At the SOGGA level, the (010) surface of SrAu2SnSe4 (I222) (11.8 Å film) shows an ionisation energy of 5.34 eV.
At the LDA level, a slab model of the (110) surface of MnInI₃ (thickness ≈ 8 Å, indices referred to the ordered cell) (remark: not the ground state) shows a computed VBM–CBM gap of 1.28 eV.